When RbCd4As3 [R-3m] is calculated with r²SCAN with spin–orbit coupling (remark: The undoped crystal's own electrons and holes change the coefficient by 10 μV/K or more up to 10¹⁹ per cm³ at 300 K, up to 10²⁰ at 600 K and up to 10²⁰ at 900 K, and the second set's often at heavier doping and lower temperature too. Those values, of which some even have their sign reversed, hang on the gap, and on giving electrons and holes the same relaxation time. r2SCAN usually makes a gap too narrow), the relaxation-time-normalized electrical conductivity of the undoped crystal parallel to the a axis at 300 K is 2.1 ×10¹⁸ per Ω m s, the relaxation-time-normalized electrical conductivity of the undoped crystal parallel to the a axis at 600 K is 5.9 ×10¹⁸ per Ω m s, the relaxation-time-normalized electrical conductivity of the undoped crystal parallel to the a axis at 900 K is 9.8 ×10¹⁸ per Ω m s, the σ_c/τ (undoped, 300 K) is 0.13 ×10¹⁸ per Ω m s, the σ_c/τ (undoped, 600 K) is 0.25 ×10¹⁸ per Ω m s and the σ_c/τ (undoped, 900 K) is 0.38 ×10¹⁸ per Ω m s.
When Al3 C1 Ta3 [Fd-3m, cubic] is calculated with DFT (r2SCAN), the maximum phonon wavenumber is 649 1/cm, the centroid of the phonon DOS is 281 1/cm, the equivalent Debye temperature for the first phonon frequency moment is 539 K, the widest phononic band gap is 109 1/cm, the zero-point energy is 52.3 meV/atom and the c_V(298 K) is 0.229 J g⁻¹ K⁻¹.
When O4 Ti2 V1 [Fdd2, orthorhombic] (at 300 K) is calculated with r²SCAN+U, the phonon thermal conductivity is 10 W/(m K), the lattice contribution to thermal conductivity in the isotopically pure limit is 10 W/(m K), the lattice thermal conductivity at a grain size of 100 nm is 6.6 W/(m K), the phonon thermal diffusivity is 3.4 mm²/s, the isochoric heat capacity Cv is 3.00 MJ/(m³ K) and the specific-heat-weighted anharmonic phonon linewidth in percent of frequency is 1.3.
When Mo3 Se8 V1 [P-6m2, hexagonal] is calculated with PBEsol+U, the effective e_33 along the optimum direction is 0.17 C/m2, the effective d_33 along the optimum direction is 1.4 pC/N, the max. piezo charge constant d (shear mode) is 2.9 pC/N, the hydrostatic piezoelectric strain coefficient (magnitude) is 0.0 pC/N, the longitudinal g_max is 7.4 mV m/N and the highest thickness coupling coefficient k_t² is 0.1 %.
When Er1 Na1 O2 [C2/c, monoclinic] is calculated with DFT (r2SCAN), the c_V(298 K) is 0.377 J g⁻¹ K⁻¹.
We ran r²SCAN+rVV10 on rubidium calcium tribromide [Pnma, orthorhombic] (at 300 K) and found that its phononic part of the thermal conductivity for heat flow along the crystallographic a axis is 0.69 W/(m K), its lattice thermal conductivity κ_l in the b direction is 0.69 W/(m K) and its lattice thermal conductivity κ_l in the c direction is 0.58 W/(m K).
When holes in CuPt-ordered InGaP2 [R3m] is calculated with HSE06 with spin–orbit coupling, the maximum power factor per unit relaxation time (PF/τ) at 300 K is 9.3 ×10¹⁰ W/(m K² s), the maximum power factor per unit relaxation time (PF/τ) at 600 K is 32 ×10¹⁰ W/(m K² s) and the maximum power factor per unit relaxation time (PF/τ) at 900 K is 60 ×10¹⁰ W/(m K² s).
When Bi1 O4 W1 [Cmcm, orthorhombic] is calculated with r²SCAN+U, the computed band gap in the presence of spin-orbit coupling is 0.00 eV.
When Sr6CoRu2O12 [C2/m] is calculated with r²SCAN+U, the maximum phonon wavenumber is 784 1/cm, the highest Γ-point LO phonon wavenumber is 784 1/cm, the centroid of the phonon DOS is 293 1/cm, the equivalent Debye temperature for the first phonon frequency moment is 561 K, the widest phononic band gap is 20 1/cm and the zero-point energy is 54.4 meV/atom.
We ran r²SCAN+U+rVV10 on Mn2 Ni1 O8 [P-3, trigonal] and found that its u_rms of Ni along c at 298 K is 0.114 angstrom, its √⟨u_⊥c²⟩ of Ni at 298 K is 0.090 angstrom, its u_rms of Mn along c at 298 K is 0.105 angstrom, its √⟨u_⊥c²⟩ of Mn at 298 K is 0.094 angstrom, its u_rms of O along c at 298 K is 0.137 angstrom and its √⟨u_⊥c²⟩ of O at 298 K is 0.123 angstrom.
We ran DFT (r2SCAN) on double perovskite Ca2AlTaO6 (at 300 K) and found that its median heat-carrier MFP is 37 nm, its median v_g (heat carriers) is 3.7 km s⁻¹ and its thermal-conductivity-weighted median phonon lifetime is 9.2 ps.
We ran r²SCAN+rVV10 on Ge1 S3 Si1 [P2_1/c, monoclinic] (at 600 K) and found that its median group speed of heat-carrying modes in the direction of best heat conduction is 1.8 km s⁻¹ and its median τ of heat-carrying phonons along the κ_max direction is 4.8 ps.